Relaxed structures from a DFT study of these cases:
- an N vacancy with added 2 H near the interface of SiO2 on the polar faces of Al0.25Ga0.75N
- an N vacancy near the interface of SiO2 on the polar faces of Al0.25Ga0.75N

They can include metastable forms and reference structures, such as a clean host or a free molecule. Learned potentials proposed many of the starting structures, and made any amorphous part.

A periodic cell (Al20Ga59H8N74O73Si33, charge +2, net moment 1 μB), relaxed in r2SCAN:
267
Lattice="11.4786 0 0 -0.4415 11.4701 0 0.8757 -0.6175 24.9292" pbc="T T T"
N 2.284 8.819 0.437
N 8.474 7.161 0.497
N 4.601 11.042 0.566
N 9.384 4.141 0.667
N 6.225 4.88 0.73
N 3.279 5.702 0.697
N 0.141 6.428 0.679
N 5.406 7.914 0.664
N 1.016 3.379 0.826
N 10.735 9.539 0.826
N 7.759 10.304 0.832
N 1.857 0.398 0.857
N 10.356 1.12 0.916
N 7.203 1.887 0.852
N 4.111 2.682 0.945
Ga 8.011 5.387 1.23
Ga 1.902 7.01 1.233
Ga 10.274 7.69 1.205
Ga 4.076 9.278 1.183
Al 1.031 10.047 1.248
Ga 6.769 0.067 1.315
Ga 3.723 0.831 1.273
Ga 11.136 4.682 1.304
Al 5 6.157 1.349
Ga 7.196 8.496 1.282
Al 0.575 1.643 1.432
Ga 8.992 2.376 1.37
Ga 2.764 3.964 1.396
Al 9.468 10.837 1.395
Ga 5.89 3.156 1.47
N 8.009 5.428 3.224
N 1.952 6.99 3.237
N 10.254 7.698 3.194
N 7.133 8.462 3.237
N 4.085 9.206 3.207
N 1.081 9.963 3.179
N 6.75 0.072 3.284
N 3.703 0.836 3.27
N 0.609 1.63 3.304
N 8.949 2.391 3.325
N 2.785 3.982 3.34
N 11.15 4.671 3.261
N 4.981 6.199 3.261
N 9.426 10.775 3.28
N 5.883 3.191 3.392
Ga 1.925 0.307 3.834
Ga 0.145 6.46 3.835
Ga 8.49 7.199 3.848
Al 5.399 7.964 3.829
Al 2.358 8.735 3.842
Ga 10.761 9.479 3.814
Ga 10.3 1.109 3.873
Ga 7.184 1.865 3.921
Ga 4.096 2.641 3.902
Ga 1.012 3.424 3.913
Ga 9.371 4.196 3.882
Al 6.294 4.958 3.89
Al 3.239 5.728 3.882
Ga 7.641 10.25 3.856
Ga 4.549 11 3.872
N 1.908 0.313 5.805
N 10.29 1.098 5.82
N 9.418 4.204 5.84
N 6.293 4.95 5.801
N 3.205 5.728 5.806
N 0.163 6.427 5.829
N 8.489 7.216 5.813
N 5.383 7.996 5.757
N 2.377 8.708 5.791
N 10.751 9.484 5.778
N 7.601 10.278 5.828
N 7.163 1.835 5.873
N 4.084 2.634 5.861
N 0.977 3.429 5.858
N 4.574 10.986 5.882
Al 6.766 0.075 6.389
Ga 3.666 0.837 6.406
Ga 0.583 1.611 6.409
Ga 8.96 2.393 6.39
Ga 2.758 3.932 6.444
Al 11.157 4.675 6.413
Al 1.898 6.952 6.393
Ga 10.268 7.708 6.392
Ga 7.148 8.475 6.433
Al 4.109 9.219 6.389
Ga 1.03 9.996 6.4
Ga 9.408 10.763 6.362
Ga 5.857 3.171 6.456
Ga 8.05 5.437 6.477
Ga 4.981 6.217 6.473
N 6.779 0.097 8.308
N 8.958 2.383 8.32
N 11.154 4.639 8.309
N 1.901 6.93 8.322
N 10.22 7.725 8.348
N 9.407 10.752 8.31
N 3.649 0.858 8.416
N 0.614 1.563 8.364
N 5.814 3.204 8.442
N 2.793 3.873 8.411
N 7.993 5.409 8.449
N 7.092 8.444 8.42
N 4.144 9.206 8.35
N 1.034 10.043 8.4
N 5.023 6.217 8.497
Ga 4.568 11.033 8.743
Al 1.907 0.342 8.943
Ga 10.272 1.087 8.887
Ga 7.196 1.925 8.925
Ga 0.067 6.435 8.888
Ga 2.353 8.719 8.892
Ga 7.652 10.227 8.89
Al 4.09 2.632 8.99
Ga 0.996 3.37 9.003
Ga 9.388 4.154 8.986
Ga 3.243 5.649 9.02
Ga 10.704 9.488 8.953
Al 6.287 4.925 9.122
Ga 8.469 7.198 9.061
Al 5.39 7.974 9.112
H 4.841 11.118 10.678
N 10.227 1.099 10.801
N 11.534 6.454 10.813
N 7.664 10.227 10.838
N 1.859 0.331 10.87
N 7.239 1.899 10.885
N 4.063 2.624 10.869
N 9.39 4.086 10.913
N 2.28 8.633 10.881
N 0.95 3.279 10.965
N 3.154 5.691 11.039
N 8.464 7.208 11.016
N 10.697 9.512 10.958
N 6.288 4.884 11.123
N 5.302 8.027 11.105
Ga 6.854 0.096 11.235
Al 1.761 6.868 11.173
Ga 1.005 10.004 11.281
Ga 9.396 10.819 11.445
Al 0.461 1.516 11.479
Al 8.992 2.357 11.506
Ga 11.147 4.645 11.514
Ga 5.822 3.032 11.602
Ga 7.167 8.492 11.64
Ga 3.539 0.962 11.668
Ga 2.686 3.858 11.681
Ga 8.147 5.383 11.692
Ga 10.25 7.694 11.707
Ga 4.95 6.119 11.825
Al 3.806 8.778 11.926
O 6.806 -0.062 13.108
O 11.641 0.892 13.08
O 5.547 2.096 13.23
O 9.255 2.128 13.207
H 2.773 3.741 13.198
O 11.435 5.199 13.218
H 10.449 7.889 13.213
O 2.951 9.203 13.349
H 6.37 0.829 13.378
O 8.764 5.349 13.389
O 7.343 8.987 13.395
O 4.875 6.398 13.634
O 8.974 11.073 13.683
Si 10.27 1.099 13.921
Si 7.444 10.443 14.013
Si 10.159 5.292 14.206
Si 5.385 2.501 14.811
O 6.481 3.681 14.977
Si 3.157 9.297 14.984
O 3.849 2.851 15.112
O 4.263 10.471 15.051
O 10.266 4.008 15.178
O 3.077 5.338 15.25
Si 4.303 6.419 15.167
O 10.223 6.58 15.219
O 10.703 1.483 15.42
O 3.69 7.879 15.461
O 6.879 10.619 15.493
O 1.275 3.274 15.646
O 5.827 1.247 15.723
Si 2.781 3.849 15.833
O 1.848 9.613 15.867
Si 5.835 -0.343 15.994
Si 11.187 2.964 15.972
O 7.984 5.567 16.07
Si 7.335 4.085 16.294
O 5.362 6.277 16.4
Si 9.129 6.701 16.399
O 8.714 8.281 16.567
O 10.912 9.762 16.735
O 8.357 2.933 16.778
Si 0.962 9.474 17.236
O 3.126 3.868 17.387
Si 9.48 9.431 17.441
O 6.244 4.147 17.498
O 5.053 10.683 17.477
O 10.823 3.034 17.553
O 8.534 10.727 17.718
Si 5.802 5.663 17.861
O 9.683 6.275 17.858
O 1.07 8.013 17.972
Si 9.291 2.931 18.125
O 1.465 10.614 18.289
O 7.112 6.279 18.636
Si 3.219 4.67 18.777
O 4.526 5.639 18.834
O 1.93 5.629 18.922
O 9.904 8.935 18.925
Si 5.46 -0.342 19.043
O 9.117 1.572 18.957
Si 8.641 5.786 19.011
Si 8.535 0.076 19.08
O 8.83 4.171 19.071
O 4.497 0.956 19.179
O 6.96 0.14 19.33
Si 1.464 7.131 19.301
Si 1.717 -0.317 19.822
O 3.383 3.485 19.841
O 4.546 9.801 19.858
O 2.1 1.238 20.027
O 2.707 7.886 20
Si 3.58 1.915 20.137
Si 10.01 9.847 20.272
O 11.228 10.897 20.25
O 9.069 6.462 20.401
O 11.718 6.901 20.358
O 8.693 10.765 20.369
Si 3.34 9.17 20.748
O 2.213 10.327 20.846
Si 10.335 7.131 21.153
O 10.167 8.722 21.398
O 4.33 1.952 21.561
O 5.784 -0.23 22.07
O 3.675 8.701 22.274
Si 5.243 1.172 22.615
O 10.218 6.471 22.666
O 6.17 8.622 23.13
O 5.355 4.182 23.207
O 1.576 7.29 23.21
O 11.504 4.213 23.272
O 2.749 4.687 23.319
O 6.442 1.932 23.406
O 10.159 1.889 23.377
O 8.787 4.112 23.361
O 7.414 6.238 23.381
O 1.538 0.866 23.481
O 4.681 6.599 23.516
Si 2.698 8.37 23.542
Ga 6.004 10.357 23.489
O 8.188 -0.575 23.562
Ga 1.179 5.553 23.642
O 8.733 8.31 23.556
O 10.325 10.336 23.632
O 4.125 0.621 23.742
Ga 7.023 3.722 23.704
Si 8.972 6.727 23.684
O 1.97 9.839 23.682
Si 10.204 3.439 23.773
Si 4.2 5.065 23.815
Si 6.156 7.219 23.807
Ga 11.27 0.583 23.854
Si 2.7 -0.075 24.02
Si 8.847 9.839 23.985
H 1.92 2.75 24.729
H 11.558 9.013 24.733
H 8.035 1.245 24.754
H 5.09 2.116 24.862

A periodic cell (Al20Ga59H8N74O73Si33, charge +2, net moment 1 μB), relaxed in r2SCAN:
267
Lattice="11.4786 0 0 -0.4415 11.4701 0 0.8757 -0.6175 24.9292" pbc="T T T"
N 2.26 8.823 0.442
N 8.454 7.164 0.489
N 4.58 11.043 0.575
N 9.363 4.143 0.671
N 6.203 4.882 0.737
N 3.257 5.704 0.704
N 0.121 6.432 0.684
N 5.383 7.917 0.672
N 0.995 3.381 0.832
N 10.713 9.546 0.829
N 7.739 10.306 0.829
N 1.832 0.396 0.863
N 10.333 1.122 0.92
N 7.183 1.888 0.856
N 4.091 2.686 0.956
Ga 7.991 5.392 1.232
Ga 1.881 7.014 1.239
Ga 10.253 7.696 1.207
Ga 4.054 9.281 1.193
Ga 6.75 0.069 1.321
Ga 3.7 0.834 1.278
Ga 11.114 4.686 1.308
Ga 7.176 8.499 1.284
Al 1.008 10.049 1.26
Al 0.552 1.645 1.438
Ga 8.97 2.379 1.377
Ga 2.743 3.966 1.405
Al 4.979 6.16 1.356
Al 9.444 10.841 1.403
Ga 5.872 3.157 1.48
N 7.991 5.437 3.227
N 1.932 7 3.241
N 10.235 7.709 3.197
N 7.115 8.472 3.24
N 4.064 9.213 3.215
N 1.059 9.97 3.188
N 6.729 0.078 3.289
N 3.683 0.842 3.276
N 0.586 1.637 3.309
N 8.928 2.397 3.331
N 2.765 3.99 3.346
N 11.13 4.68 3.264
N 4.963 6.206 3.265
N 9.403 10.783 3.288
N 5.866 3.195 3.4
Ga 1.903 0.315 3.841
Ga 0.126 6.47 3.838
Al 5.383 7.972 3.835
Ga 10.74 9.489 3.827
Ga 10.279 1.117 3.885
Ga 7.166 1.866 3.933
Ga 4.077 2.648 3.908
Ga 0.991 3.431 3.916
Ga 9.351 4.202 3.887
Al 6.276 4.965 3.893
Al 3.22 5.738 3.885
Ga 8.472 7.209 3.853
Al 2.336 8.745 3.851
Ga 7.619 10.26 3.869
Ga 4.529 11.007 3.881
N 1.887 0.326 5.81
N 10.269 1.11 5.83
N 9.4 4.211 5.845
N 6.278 4.959 5.801
N 3.188 5.745 5.804
N 0.148 6.442 5.829
N 8.475 7.234 5.815
N 5.372 8.009 5.763
N 2.355 8.724 5.799
N 10.732 9.504 5.793
N 7.576 10.296 5.842
N 7.144 1.834 5.886
N 4.068 2.646 5.865
N 0.957 3.442 5.858
N 4.552 10.992 5.893
Al 6.736 0.081 6.419
Ga 3.645 0.848 6.408
Ga 0.563 1.625 6.416
Ga 8.937 2.401 6.407
Ga 2.739 3.949 6.436
Al 11.14 4.691 6.414
Al 1.882 6.968 6.397
Ga 10.256 7.722 6.398
Ga 7.137 8.493 6.448
Al 4.09 9.223 6.394
Ga 1.012 10.015 6.417
Ga 9.382 10.78 6.381
Ga 5.846 3.178 6.459
Ga 8.036 5.453 6.473
Ga 4.966 6.228 6.472
N 8.927 2.391 8.34
N 11.141 4.667 8.307
N 1.893 6.954 8.327
N 9.374 10.776 8.327
N 6.723 0.1 8.358
N 3.631 0.875 8.411
N 0.596 1.586 8.368
N 5.811 3.212 8.438
N 2.776 3.901 8.393
N 7.988 5.433 8.435
N 10.22 7.745 8.351
N 7.092 8.473 8.432
N 4.125 9.198 8.357
N 1.02 10.075 8.432
N 5.015 6.229 8.489
Ga 4.511 11.026 8.756
Ga 10.257 1.106 8.906
Ga 0.068 6.458 8.903
Ga 2.331 8.733 8.904
Ga 7.617 10.263 8.947
Al 1.899 0.388 8.97
Ga 7.166 1.917 8.963
Al 4.075 2.656 8.961
Ga 0.982 3.396 8.995
Ga 9.375 4.172 8.975
Ga 3.233 5.668 9.021
Ga 10.674 9.512 8.957
Al 6.285 4.938 9.103
Ga 8.47 7.218 9.058
Al 5.401 7.977 9.109
N 10.224 1.13 10.817
N 4.048 2.691 10.812
N 11.577 6.503 10.826
N 1.873 0.403 10.897
N 7.222 1.941 10.932
N 0.94 3.322 10.95
N 9.399 4.128 10.897
N 2.302 8.704 10.949
N 7.652 10.28 10.879
H 4.429 10.739 10.868
N 3.159 5.724 11.039
N 8.491 7.231 11.004
N 10.691 9.542 10.954
N 6.299 4.923 11.068
N 5.331 8.047 11.115
Al 1.804 6.933 11.214
Ga 0.986 10.075 11.224
Al 0.457 1.563 11.492
Al 9.006 2.416 11.508
Ga 11.156 4.693 11.498
Ga 9.406 10.843 11.489
Ga 7.041 0.218 11.578
Ga 5.787 3.109 11.591
Al 3.958 9.198 11.648
Ga 2.677 3.905 11.654
Ga 8.137 5.414 11.666
Ga 10.268 7.722 11.711
Ga 7.203 8.512 11.663
Ga 3.54 1.165 11.816
Ga 4.96 6.166 11.788
O 11.63 0.965 13.105
O 5.268 2.114 13.099
O 9.206 2.131 13.206
H 2.733 3.645 13.164
O 11.424 5.197 13.22
H 10.507 7.906 13.213
O 6.255 11.103 13.209
O 3.135 9.783 13.294
H 3.252 10.767 13.319
O 8.745 5.313 13.363
O 7.559 8.824 13.436
O 5.052 5.981 13.602
O 8.981 11.064 13.593
Si 10.228 1.105 13.911
Si 7.469 10.322 13.991
Si 10.133 5.273 14.186
O 3.392 7.634 14.645
Si 5.333 2.332 14.717
O 6.49 3.466 14.882
Si 4.245 6.261 14.972
Si 3.221 9.172 14.969
O 3.828 2.688 15.197
O 10.233 3.992 15.164
O 3.063 5.173 15.202
O 10.17 6.568 15.191
O 4.553 9.935 15.312
O 10.603 1.456 15.437
O 5.731 1.007 15.545
O 7.077 10.536 15.535
O 1.225 3.164 15.641
Si 2.745 3.71 15.838
O 1.947 9.479 15.879
Si 11.124 2.934 15.973
O 7.877 5.582 15.965
Si 5.577 10.972 16.023
Si 7.25 4.075 16.181
O 5.154 6.498 16.32
Si 9.052 6.692 16.343
O 8.715 8.288 16.567
O 10.957 9.723 16.726
O 8.255 2.976 16.803
Si 0.995 9.405 17.242
O 6.057 4.247 17.269
O 3.007 3.821 17.402
Si 9.506 9.423 17.442
O 10.741 3.06 17.547
O 5.277 10.722 17.554
Si 5.693 5.759 17.716
O 9.587 6.22 17.795
O 8.586 10.73 17.768
O 1.084 7.945 17.966
Si 9.211 2.966 18.13
O 1.541 10.555 18.258
O 7.021 6.301 18.522
O 4.452 5.684 18.728
Si 3.198 4.649 18.762
O 9.947 8.92 18.921
O 9.079 1.601 18.96
O 1.903 5.579 18.997
Si 8.537 5.802 18.965
Si 5.551 -0.368 19.118
Si 8.585 0.081 19.134
O 8.717 4.189 19.087
O 4.577 0.925 19.218
Si 1.44 7.089 19.331
O 7.032 0.095 19.505
Si 1.79 -0.324 19.778
O 3.489 3.482 19.821
O 2.146 1.244 19.93
O 4.583 9.742 19.855
O 2.655 7.891 20.028
Si 3.628 1.906 20.12
O 11.314 10.859 20.215
O 8.98 6.521 20.334
O 11.656 6.856 20.336
Si 10.078 9.835 20.268
O 8.804 10.798 20.405
Si 3.358 9.157 20.755
O 2.292 10.372 20.834
Si 10.27 7.116 21.118
O 10.189 8.708 21.395
O 4.297 1.939 21.582
O 5.741 -0.245 22.088
O 3.663 8.684 22.283
Si 5.216 1.164 22.633
O 10.14 6.438 22.617
O 6.151 8.62 23.138
O 5.329 4.173 23.218
O 1.549 7.292 23.215
O 11.474 4.228 23.277
O 2.727 4.685 23.324
O 6.422 1.922 23.413
O 10.145 1.894 23.376
O 8.758 4.104 23.368
O 7.383 6.238 23.387
O 1.518 0.869 23.485
O 4.657 6.595 23.523
O 8.722 8.313 23.545
Si 2.674 8.37 23.548
Ga 5.983 10.353 23.504
O 8.165 -0.575 23.56
Ga 1.161 5.554 23.65
O 10.306 10.341 23.625
Ga 6.998 3.714 23.714
Si 8.94 6.727 23.675
O 1.954 9.843 23.671
O 4.103 0.626 23.766
Si 10.18 3.442 23.778
Si 4.178 5.061 23.824
Si 6.128 7.219 23.817
Ga 11.249 0.586 23.859
Si 2.677 -0.074 24.027
Si 8.829 9.842 23.981
H 1.901 2.751 24.735
H 11.537 9.022 24.737
H 8.014 1.247 24.759
H 5.068 2.12 24.873

A periodic cell (Al20Ga59H8N74O73Si33, charge +2, net moment 1 μB), relaxed in r2SCAN:
267
Lattice="11.4786 0 0 -0.4415 11.4701 0 0.8757 -0.6175 24.9292" pbc="T T T"
N 2.353 8.964 0.424
N 8.57 7.35 0.567
N 4.686 11.214 0.605
N 9.474 4.312 0.73
N 0.234 6.567 0.741
N 5.477 8.091 0.724
N 6.349 5.135 0.846
N 3.38 5.853 0.779
N 1.938 0.531 0.876
N 7.284 2.076 0.863
N 4.212 2.839 0.89
N 1.109 3.524 0.881
N 10.814 9.708 0.877
N 7.841 10.488 0.865
N 10.428 1.261 0.956
Ga 4.138 9.458 1.245
Ga 3.806 1.001 1.319
Ga 1.988 7.171 1.298
Ga 10.388 7.857 1.287
Al 1.118 10.187 1.315
Ga 6.851 0.255 1.379
Ga 9.081 2.541 1.442
Ga 11.236 4.831 1.395
Ga 8.153 5.582 1.371
Ga 7.279 8.688 1.372
Al 0.653 1.788 1.479
Ga 5.974 3.354 1.48
Ga 2.861 4.101 1.466
Al 5.076 6.364 1.476
Al 9.545 10.995 1.486
N 4.179 9.396 3.249
N 1.178 10.136 3.225
N 6.843 0.26 3.325
N 3.8 1.029 3.292
N 0.697 1.804 3.342
N 11.251 4.851 3.328
N 8.121 5.623 3.321
N 2.05 7.177 3.283
N 10.355 7.88 3.259
N 7.227 8.654 3.308
N 9.046 2.574 3.382
N 5.977 3.386 3.402
N 2.888 4.16 3.389
N 5.077 6.399 3.35
N 9.513 10.95 3.353
Ga 2.023 0.488 3.891
Ga 0.249 6.643 3.924
Al 5.495 8.168 3.936
Al 2.459 8.922 3.921
Ga 10.861 9.662 3.909
Ga 4.641 11.193 3.947
Ga 10.396 1.285 3.962
Ga 7.272 2.051 3.984
Ga 4.199 2.826 3.975
Ga 1.109 3.595 3.982
Ga 9.482 4.376 3.979
Al 6.392 5.148 3.97
Al 3.329 5.917 3.96
Ga 8.595 7.405 3.96
Ga 7.728 10.446 3.962
N 2.017 0.513 5.831
N 5.494 8.212 5.848
N 2.495 8.917 5.842
N 10.393 1.291 5.896
N 7.256 2.017 5.923
N 4.186 2.84 5.917
N 1.074 3.63 5.91
N 9.531 4.403 5.919
N 6.397 5.153 5.863
N 3.305 5.943 5.859
N 0.281 6.627 5.891
N 8.597 7.434 5.909
N 10.861 9.682 5.854
N 7.695 10.485 5.915
N 4.673 11.19 5.926
Al 6.847 0.265 6.51
Ga 3.763 1.031 6.485
Ga 0.706 1.805 6.474
Ga 9.047 2.588 6.461
Ga 5.971 3.368 6.52
Ga 2.85 4.156 6.506
Al 11.275 4.887 6.515
Al 2.012 7.178 6.492
Ga 10.397 7.903 6.503
Al 4.214 9.435 6.509
Ga 1.153 10.204 6.489
Ga 9.509 10.95 6.474
Ga 8.156 5.644 6.557
Ga 5.077 6.428 6.564
Ga 7.252 8.693 6.576
N 6.848 0.284 8.432
N 0.748 1.772 8.41
N 9.027 2.591 8.376
N 2.876 4.138 8.445
N 11.283 4.873 8.411
N 2.03 7.194 8.39
N 10.381 7.916 8.439
N 4.272 9.441 8.447
N 1.177 10.28 8.44
N 9.52 10.95 8.41
N 3.736 1.093 8.451
N 5.941 3.409 8.479
N 8.11 5.624 8.51
N 5.127 6.441 8.564
N 7.217 8.679 8.564
Ga 10.395 1.322 8.883
Al 4.179 2.89 8.947
Ga 5.069 -0.205 8.956
Ga 7.278 2.083 9.032
Ga 9.505 4.357 9.041
Ga 10.89 9.688 9.04
Al 2.02 0.549 9.069
Ga 1.11 3.568 9.086
Ga 3.322 5.914 9.145
Ga 0.264 6.672 9.066
Ga 8.62 7.412 9.133
Ga 2.478 8.973 9.075
Ga 7.757 10.478 9.097
Al 6.389 5.143 9.158
Al 5.491 8.191 9.241
H 4.859 0.019 10.777
N 10.374 1.388 10.757
N 4.152 2.94 10.782
N 2.036 0.59 11.028
N 7.323 2.098 10.999
N 9.529 4.279 10.965
N 0.31 6.692 11.002
N 2.51 8.96 10.988
N 10.959 9.688 10.972
N 1.058 3.457 11.061
N 6.397 5.073 11.13
N 3.266 5.927 11.119
N 8.645 7.383 11.066
N 7.9 10.489 11.051
N 5.441 8.18 11.255
Ga 9.732 11.043 11.376
Ga 3.789 1.244 11.51
Al 9.109 2.552 11.52
Ga 5.879 3.236 11.525
Al 0.556 1.665 11.558
Ga 11.298 4.874 11.551
Al 1.985 7.21 11.63
Ga 2.805 4.093 11.693
Ga 8.239 5.572 11.68
Ga 7.338 8.666 11.708
Ga 1.192 10.232 11.745
Ga 10.424 7.933 11.778
Ga 5.061 6.253 11.923
Ga 7.431 0.47 11.953
Al 3.947 8.888 12.155
O 11.22 0.504 12.936
O 5.011 1.811 12.936
O 8.902 1.629 13.088
H 2.94 3.885 13.194
O 2.717 7.901 13.232
O 6.201 10.97 13.222
O 11.367 5.179 13.332
H 10.524 8.058 13.31
H 1.374 10.243 13.277
O 8.636 5.18 13.392
O 7.467 8.646 13.516
O 5.009 6.104 13.771
Si 9.969 0.725 14
Si 10.026 5.1 14.204
Si 7.213 10.073 14.175
O 8.661 10.851 14.306
O 3.851 9.78 14.381
Si 4.991 2.008 14.574
Si 2.803 8.527 14.777
O 6.184 3.084 14.867
O 3.515 2.461 15.019
O 10.048 3.678 14.989
Si 4.319 6.078 15.235
O 10.648 1.257 15.342
O 3.068 5.023 15.258
O 5.264 0.637 15.351
O 10.016 6.244 15.351
O 6.313 9.941 15.518
O 1.054 3.163 15.591
O 3.646 7.501 15.632
O 1.517 8.957 15.619
Si 4.812 10.525 15.582
Si 2.608 3.564 15.782
Si 10.997 2.752 15.889
O 7.71 5.064 15.981
Si 7.032 3.592 16.171
Si 8.786 6.229 16.386
O 5.277 5.912 16.534
O 8.261 7.771 16.497
O 10.592 9.105 16.46
O 8.127 2.501 16.628
Si 0.631 8.909 17.001
O 4.173 10.215 17.03
Si 9.153 8.937 17.193
O 2.915 3.503 17.346
O 8.332 10.324 17.349
O 5.995 3.659 17.425
O 10.568 2.762 17.458
O 9.367 5.824 17.844
Si 5.619 5.157 17.933
O 0.85 7.54 17.859
Si 9.039 2.512 17.99
O 1.042 10.138 17.991
Si 4.518 10.79 18.53
Si 8.133 -0.363 18.64
O 6.531 -0.319 18.558
O 8.803 1.099 18.707
O 9.545 8.498 18.704
O 4.135 0.705 18.751
Si 2.962 4.268 18.757
O 6.894 5.726 18.779
O 4.33 5.128 18.895
O 1.704 5.258 18.936
O 8.6 3.669 19.044
Si 8.448 5.285 19.059
Si 1.282 6.785 19.242
Si 0.804 10.701 19.504
O 1.672 0.783 19.605
O 4.138 9.663 19.638
Si 3.134 1.447 19.799
O 2.985 3.045 19.796
O 2.566 7.526 19.9
O 10.736 10.556 19.922
Si 9.529 9.488 19.987
O 8.14 10.307 19.986
O 11.547 6.727 20.332
O 8.987 5.933 20.44
Si 3.021 8.928 20.568
O 1.704 9.88 20.577
Si 10.132 6.885 21.08
O 9.702 8.443 21.185
O 3.752 1.176 21.264
O 5.854 -0.316 22.007
O 3.516 8.668 22.113
Si 4.947 0.967 22.276
O 6.139 2.046 22.553
O 10.18 6.511 22.691
O 6.108 8.749 23.183
O 11.609 4.316 23.313
O 1.546 7.381 23.282
O 8.906 4.22 23.367
O 2.869 4.754 23.396
O 1.59 1.005 23.537
O 10.225 2.018 23.464
O 5.475 4.084 23.461
O 7.487 6.36 23.477
O 4.849 6.58 23.499
Si 2.672 8.481 23.51
O 8.231 -0.426 23.573
O 8.723 8.465 23.61
O 1.999 9.966 23.637
Ga 6.054 10.495 23.571
O 10.373 10.458 23.587
O 4.175 0.644 23.695
Ga 1.286 5.633 23.724
Si 10.306 3.567 23.847
Ga 7.208 4.403 23.84
Si 9.073 6.918 23.778
Ga 11.326 0.694 23.905
Si 4.31 5.106 23.929
Si 6.197 7.374 23.895
Si 8.904 10.005 24.021
Si 2.725 0.027 24.056
H 8.198 1.423 24.768
H 5.116 2.285 24.801
H 2.005 2.906 24.785
H 11.628 9.175 24.785
